A C atom (in C4H12HfO4; bonded to 3 H and O; C-O 1.40 Å; one of 3 alike) of reacted Hf(OMe)4 (split into C3H9HfO3 (on O) and CH3O (on Si)) on amorphous SiO2 surface with F at an areal density of 4.1 atoms/nm² (coverage 0.69 per nm²) was studied in PBEsol ΔSCF on r2SCAN+rVV10 geometries (remark: not checked against measurements; one small patch, and a learned potential made the glass; the surface is metastable, as it has a lower form; other products may be lower), where its C 1s BE shift referenced to C with 3 H and one O as bonded neighbours in Hf(OMe)4 vapour equals -0.10 eV.
A C atom (bonded to 2 C and S, and to Ru of the surface) of intact adsorbed PhSH on bare Ru(0001) surface (coverage 0.99 per nm²) was studied in RPBE ΔSCF on r2SCAN+rVV10 geometries (remark: not checked against measurements; at best metastable, as a reacted form is lower), where its core-level C 1s binding-energy shift (relative to C bonded to 2 C and S in gaseous PhSH, after adding the adsorbate-free surface's work function) equals -1.16 eV.